First-principles data

S-for-Ni substitution at the (101) twin boundary of MnP-structure NiSi (0.99 solute atoms/nm²) was studied in r²SCAN (remark: a lower structure may exist), where its minimum S–Ni separation equals 2.24 Å, its minimum S–Si separation equals 2.75 Å, its net atomic charge of the S solute from Bader analysis equals -0.65 e and its Δδ_n (normal expansion, relative to clean GB) equals 0.03 Å.
Within r²SCAN, S substituting for Al at the Σ9 (221)[1-10] symmetric tilt grain boundary in CsCl-type NiAl (1.35 solute atoms per nm²) (remark: a lower structure may exist) is found to have a minimum S–Ni separation of 2.24 Å, a minimum S–Al separation of 2.43 Å, a net atomic charge of the S solute from Bader analysis of -1.06 e and a Δδ_n (normal expansion, relative to clean GB) of -0.05 Å.